Calculated properties

With r²SCAN, we obtain for a neutral O interstitial in BaSrZnAl in R3m (28-atom cell) a maximum atomic displacement in the host lattice of 0.212 Å.
Calculations on Zr incorporated on the Ta sublattice (site 1 of 2) in Ta4SnC2As in P-6m2, no. 187 (substitution level 1/16) with rev-vdW-DF2 yield a DOS near E_F (about ±0.4 eV) of 0.397 states/eV per atom.
Calculations on the (11-20) surface plane of Au2GeSb in R-3m, no. 166 (7.9 Å thick) with LDA (remark: doubtful: it includes the strain energy of another functional's geometry) yield a γ_surf of 0.8 J/m².
With PBEsol, we obtain for ZrNiGe in P4/nmm an enthalpy of formation of -0.8 eV per atom.
With HSE06, we obtain for the (010) surface plane of MgHgS2 in Cm, no. 8 (8.2 Å thick) a calculated minimum direct band gap of 2.755 eV.
Calculations on Cs2IrF2Br4 in C2/m with HSE06 (remark: doubtful) yield a calculated widest DOS gap near the Fermi level E_F of 1.699 eV.
With HSE06, we obtain for Se incorporated on the W sublattice (site 2 of 2) in monoclinic tungstia in P21/c, no. 14 (substitution level 1/8) (remark: doubtful: the cell isn't fully relaxed) a substitution energy of 9.2 eV.
Calculations on a neutral In vacancy in Mn2FeInN in P4/mmm (30-atom cell, from the pure elements) with HSE06 (remark: doubtful: it includes the strain energy of another functional's geometry) yield a defect formation energy of 0.5 eV.
With PET-MAD-S 1.6 (machine-learned potential), we obtain for AgPd7 in C2/m, no. 12 a V/N of 15 Å^3/atom.
Calculations on Pb incorporated on the Mo sublattice in TiWMo2Co12 in P-6m2, no. 187 (substitution level 1/6) with r2SCAN+SOC yield a DOS near E_F (about ±0.4 eV) of 0.902 states/eV per atom.
Calculations on InMnF3 in C2/m with HSE06 (remark: not the ground state; doubtful: two programs disagree under PBEsol) yield a calculated band gap of 3.2 eV.
Calculations on the (11-20) surface plane of B5SbAs4 in R3m, no. 160 (5.2 Å thick) with HSE06 (remark: doubtful) yield a workfunction of 5.6 eV.